Simulation summary

Compound, Symmetry, System, Functional, Magnetic moment [μB per atom]
BaVNiAs2, I-4m2, using the BaVNiP2 cell parameters, DFT (PBEsol), 0.2